Simulation summary

crystal; space group; system; method; remark; result
tungsten silicide WSi₂; I4/mmm; substrate-free layer, 2.27 nm thick, parallel to the (110) plane, 10 atomic layers, 300 K, current along [1-1-1]; PBEsol + non-self-consistent spin-orbit coupling on rescaled r2SCAN geometries; not checked against measurements; "ballistic-limit G/W (chemical potential shift Δμ = -0.2 eV) 10.5 G₀/nm; ballistic-limit G/W (chemical potential shift Δμ = -0.1 eV) 8.00 G₀/nm; ballistic-limit G/W (chemical potential shift Δμ = +0.1 eV) 7.99 G₀/nm; ballistic-limit G/W (chemical potential shift Δμ = +0.2 eV) 8.06 G₀/nm"
a free-standing (110) film of 3 cation layers cut from zinc blende (F-43m) AlN; -; indexed on a 4.4 × 4.4 × 4.4 Å cell, bare; PBEsol on r2SCAN+rVV10 geometries; not checked against measurements; "γ_surf (mean of both faces) 2.54 J m-2; E_rel (ref. bulk WZ, P63mc) 1469.0 meV per cation; energy of the crystal that it was cut from relative to the bulk wurtzite (P63mc) phase 44.7 meV per cation; magnitude of the vacuum-level offset between the two faces 0.00 eV"
ZrO2; P42/nmc; Mg on Zr's site; r²SCAN; -; "Q_Bader(Mg), q = +2 1.78 e; Q_Bader(Mg), q = 0 1.77 e; Q_Bader(Mg), q = -2 1.77 e"
C₂H₄/(2×1)-O/Mo(110) with half a monolayer of threefold-site O; -; coverage 0.89 per nm², intact; r2SCAN+rVV10; a bond of the surface opens; "adsorbate charge state from Bader charge analysis (net charge, electron gain negative) -0.59 e; work function shift upon adsorption -0.34 eV"